gadolinium disilicate (space group P4_12_12, No. 92); r²SCAN; mean force-constant self-term for Gd: 245 N/m; mean force-constant self-term for Si: 696 N/m; mean force-constant self-term for O: 290 N/m
ilmenite-type MnVO3 (space group P-1, No. 2); r²SCAN+U; mean force-constant self-term for Mn: 146 N/m; mean force-constant self-term for V: 368 N/m; mean force-constant self-term for O: 197 N/m
Mg3Hf2ZrN6 (space group C2/m, No. 12); r²SCAN; mean force-constant self-term for Mg: 126 N/m; mean force-constant self-term for Hf: 319 N/m; mean force-constant self-term for Zr: 318 N/m; mean force-constant self-term for N: 215 N/m
SrAg6O4 (space group Pnna, No. 52); r²SCAN; mean force-constant self-term for Ag: 116 N/m; mean force-constant self-term for Sr: 107 N/m; mean force-constant self-term for O: 143 N/m
ordered AgIn0.5Ga0.5Te2 (space group I-42m, No. 121); r²SCAN+rVV10; mean force-constant self-term for Ag: 57 N/m; mean force-constant self-term for In: 105 N/m; mean force-constant self-term for Ga: 116 N/m; mean force-constant self-term for Te: 113 N/m
SrRu2O6 (space group P-31m, No. 162); r²SCAN; mean force-constant self-term for Sr: 87 N/m; mean force-constant self-term for Ru: 537 N/m; mean force-constant self-term for O: 204 N/m
BaFe4O7 (space group P6_3/m, No. 176); r²SCAN+U; mean force-constant self-term for Ba: 78 N/m; mean force-constant self-term for Fe: 293 N/m; mean force-constant self-term for O: 195 N/m
KBi2CuS4 (space group Cmc2_1, No. 36); r²SCAN; mean force-constant self-term for K: 27 N/m; mean force-constant self-term for Bi: 92 N/m; mean force-constant self-term for Cu: 49 N/m; mean force-constant self-term for S: 80 N/m
hexagonal FeInO3 (space group P63/mmc); r²SCAN+U; mean force-constant self-term for Fe: 278 N/m; mean force-constant self-term for In: 245 N/m; mean force-constant self-term for O: 194 N/m
RhSbSe4 (space group C2/m, No. 12); r²SCAN+rVV10; mean force-constant self-term for Rh: 256 N/m; mean force-constant self-term for Sb: 183 N/m; mean force-constant self-term for Se: 128 N/m
C2H8B2F6LiNO (space group Cmcm, No. 63); r²SCAN+rVV10; mean force-constant self-term for Li: 60 N/m; mean force-constant self-term for B: 587 N/m; mean force-constant self-term for C: 855 N/m; mean force-constant self-term for O: 600 N/m; mean force-constant self-term for N: 694 N/m; mean force-constant self-term for H: 248 N/m
stannic sulfide (space group R-3m, No. 166); r²SCAN+rVV10; mean force-constant self-term for Sn: 181 N/m; mean force-constant self-term for S: 126 N/m
UWB4 (space group Cmmm, No. 65); r²SCAN; mean force-constant self-term for U: 261 N/m; mean force-constant self-term for W: 323 N/m; mean force-constant self-term for B: 242 N/m
ordered Sr0.75Ca0.25Te (space group Cmmm, No. 65); r²SCAN+rVV10; mean force-constant self-term for Sr: 67 N/m; mean force-constant self-term for Ca: 53 N/m; mean force-constant self-term for Te: 68 N/m
InIrO4 (space group P2_1/c, No. 14); r²SCAN; mean force-constant self-term for In: 253 N/m; mean force-constant self-term for Ir: 643 N/m; mean force-constant self-term for O: 240 N/m
GeVO4 (space group Cmmm, No. 65); r²SCAN+U; mean force-constant self-term for Ge: 382 N/m; mean force-constant self-term for V: 359 N/m; mean force-constant self-term for O: 263 N/m
ThCr2Si2-type LaCo2P2; r²SCAN; mean force-constant self-term for La: 96 N/m; mean force-constant self-term for Co: 186 N/m; mean force-constant self-term for P: 191 N/m
kotoite-type manganese orthoborate; r²SCAN+U; mean force-constant self-term for Mn: 136 N/m; mean force-constant self-term for B: 590 N/m; mean force-constant self-term for O: 298 N/m
ordered Mg0.5Cd0.5S (space group Cm, No. 8); r²SCAN; mean force-constant self-term for Mg: 111 N/m; mean force-constant self-term for Cd: 97 N/m; mean force-constant self-term for S: 126 N/m
caesium peroxide (space group Immm, No. 71); r²SCAN+rVV10; mean force-constant self-term for Cs: 52 N/m; mean force-constant self-term for O: 142 N/m
MgGaF5 (space group C222_1, No. 20); r²SCAN; mean force-constant self-term for Mg: 182 N/m; mean force-constant self-term for Ga: 373 N/m; mean force-constant self-term for F: 146 N/m
Fe3AlC (space group R-3m, No. 166); r²SCAN; mean force-constant self-term for Fe: 194 N/m; mean force-constant self-term for Al: 98 N/m; mean force-constant self-term for C: 328 N/m
Rb2Al2Sb2O7 (space group P-3m1); r²SCAN; mean force-constant self-term for Rb: 40 N/m; mean force-constant self-term for Al: 455 N/m; mean force-constant self-term for Sb: 391 N/m; mean force-constant self-term for O: 250 N/m
Zr2NiAs2 (space group P6_3/mmc, No. 194); r²SCAN; mean force-constant self-term for Zr: 139 N/m; mean force-constant self-term for Ni: 166 N/m; mean force-constant self-term for As: 205 N/m
RbP4N7 (space group Pnma, No. 62); r²SCAN; mean force-constant self-term for Rb: 50 N/m; mean force-constant self-term for P: 787 N/m; mean force-constant self-term for N: 475 N/m
Ba2H2Se (space group P-3m1, No. 164); r²SCAN+rVV10; mean force-constant self-term for Ba: 72 N/m; mean force-constant self-term for H: 28 N/m; mean force-constant self-term for Se: 65 N/m
ordered Ga0.75Al0.25Sb (space group P-43m, No. 215); r²SCAN+rVV10; mean force-constant self-term for Ga: 128 N/m; mean force-constant self-term for Al: 138 N/m; mean force-constant self-term for Sb: 153 N/m
β-brass (CuZn); r²SCAN; mean force-constant self-term for Cu: 88 N/m; mean force-constant self-term for Zn: 104 N/m
baddeleyite (zirconium(IV) oxide); r²SCAN; mean force-constant self-term for Zr: 356 N/m; mean force-constant self-term for O: 212 N/m
SrMg2MoN4 (space group Pmn2_1, No. 31); r²SCAN; mean force-constant self-term for Sr: 131 N/m; mean force-constant self-term for Mg: 150 N/m; mean force-constant self-term for Mo: 723 N/m; mean force-constant self-term for N: 250 N/m
ordered ZrSe1.5S0.5 (space group Pmn2_1, No. 31); r²SCAN+rVV10; mean force-constant self-term for Zr: 153 N/m; mean force-constant self-term for Se: 114 N/m; mean force-constant self-term for S: 121 N/m
K2MgZn2Se4 (space group C2/m); r²SCAN+rVV10; mean force-constant self-term for K: 30 N/m; mean force-constant self-term for Mg: 60 N/m; mean force-constant self-term for Zn: 96 N/m; mean force-constant self-term for Se: 97 N/m